Simulation summary

At the DFT (r2SCAN) level, hexagonal PdCo₃Sc₂ (P6₃/mmc, hexagonal) shows an average partial charge on scandium by Bader partitioning of 1.51 e, an average partial charge on cobalt by Bader partitioning of -0.58 e and an average partial charge on palladium by Bader partitioning of -1.29 e. At the DFT (r2SCAN) level, orthorhombic IrSbS (Pca2₁, orthorhombic) shows an average partial charge on iridium by Bader partitioning of -0.23 e, an average partial charge on antimony by Bader partitioning of 0.82 e and an average partial charge on sulfur by Bader partitioning of -0.59 e. At the r²SCAN+rVV10 level, monoclinic SnBeKCl₅ (C2/c, monoclinic) shows an average partial charge on potassium by Bader partitioning of 0.88 e, an average partial charge on beryllium by Bader partitioning of 1.73 e, an average partial charge on tin by Bader partitioning of 1.37 e and an average partial charge on chlorine by Bader partitioning of -0.79 e. According to DFT (r2SCAN), orthorhombic GaZnSr (Imm2, orthorhombic) has an average partial charge on strontium by Bader partitioning of 1.31 e, an average partial charge on zinc by Bader partitioning of -0.53 e and an average partial charge on gallium by Bader partitioning of -0.78 e. At the DFT (r2SCAN) level, tetragonal Ni₉TaSi₂ (P4/mmm, tetragonal) shows an average partial charge on tantalum by Bader partitioning of 1.37 e, an average partial charge on nickel by Bader partitioning of -0.24 e and an average partial charge on silicon by Bader partitioning of 0.38 e. According to r²SCAN+U+rVV10, monoclinic FeSeBr₇ (Pc, monoclinic) has an average partial charge on iron by Bader partitioning of 1.41 e, an average partial charge on selenium by Bader partitioning of 0.80 e and an average partial charge on bromine by Bader partitioning of -0.32 e. At the DFT (r2SCAN) level, monoclinic Ru₃La₂B₅ (C2, monoclinic) shows an average partial charge on lanthanum by Bader partitioning of 1.51 e, an average partial charge on ruthenium by Bader partitioning of -0.34 e and an average partial charge on boron by Bader partitioning of -0.40 e. According to DFT (r2SCAN), orthorhombic AlHo (Pbcm, orthorhombic) has an average partial charge on holmium by Bader partitioning of 1.19 e and an average partial charge on aluminum by Bader partitioning of -1.19 e. At the DFT (r2SCAN) level, orthorhombic ScAgBaS₃ (Cmcm, orthorhombic) shows an average partial charge on silver by Bader partitioning of 0.25 e, an average partial charge on barium by Bader partitioning of 1.49 e, an average partial charge on scandium by Bader partitioning of 1.88 e and an average partial charge on sulfur by Bader partitioning of -1.21 e. According to r²SCAN+rVV10, Rb4MgBr6 (R-3c) has an average partial charge on rubidium by Bader partitioning of 0.84 e, an average partial charge on magnesium by Bader partitioning of 1.72 e and an average partial charge on bromine by Bader partitioning of -0.85 e. According to DFT (r2SCAN), Au3InSn3 (R-3) has an average partial charge on gold by Bader partitioning of -0.88 e, an average partial charge on indium by Bader partitioning of 0.66 e and an average partial charge on tin by Bader partitioning of 0.66 e. At the DFT (r2SCAN) level, monoclinic ZnAu₆Hf (C2/m, monoclinic) shows an average partial charge on hafnium by Bader partitioning of 1.95 e, an average partial charge on gold by Bader partitioning of -0.43 e and an average partial charge on zinc by Bader partitioning of 0.66 e. At the DFT (r2SCAN) level, cubic GaRuNbMg (F-43m, cubic) shows an average partial charge on magnesium by Bader partitioning of 1.57 e, an average partial charge on niobium by Bader partitioning of 0.62 e, an average partial charge on ruthenium by Bader partitioning of -1.68 e and an average partial charge on gallium by Bader partitioning of -0.51 e. At the r²SCAN+U level, orthorhombic Cu₂CaO₃ (Cmmm, orthorhombic) shows an average partial charge on calcium by Bader partitioning of 1.59 e, an average partial charge on copper by Bader partitioning of 1.08 e and an average partial charge on oxygen by Bader partitioning of -1.25 e. At the DFT (r2SCAN) level, hexagonal Al₃AuSr₃Si₂ (P-62m, hexagonal) shows an average partial charge on strontium by Bader partitioning of 1.30 e, an average partial charge on gold by Bader partitioning of -2.35 e, an average partial charge on aluminum by Bader partitioning of 0.74 e and an average partial charge on silicon by Bader partitioning of -1.88 e. According to r²SCAN+rVV10, Tl3Y2CrSe6 (C2/m) has an average partial charge on thallium by Bader partitioning of 0.56 e, an average partial charge on yttrium by Bader partitioning of 1.94 e, an average partial charge on chromium by Bader partitioning of 1.30 e and an average partial charge on selenium by Bader partitioning of -1.15 e.